Computed values

When Sc in solid solution in RuTi [Pm-3m] (rich limits set by the pure elements or spontaneous vacancies, ignoring other compounds) is calculated with DFT (r2SCAN) (remark: this method missed its lab check; this route is in doubt), the Ru-rich equilibrium activation enthalpy of diffusion via V_Ti, with its most stable site as the zero of energy is 4.81 eV and the activation energy for Ti-vacancy-mediated diffusion at equilibrium under Ti-rich conditions, referenced to the most stable site is 6.51 eV.
When Cd in solid solution in Ti5Si3 [P63/mcm] (rich limits set by the pure elements or spontaneous vacancies, ignoring other compounds) is calculated with optB86b-vdW on r²SCAN geometries (remark: the same calculation in r2SCAN missed its lab check; this route is in doubt), the activation energy for Ti-vacancy-mediated diffusion at equilibrium under Ti-rich conditions, referenced to the most stable site is 6.28 eV and the Si-rich equilibrium activation enthalpy of diffusion via V_Ti, with its most stable site as the zero of energy is 4.01 eV.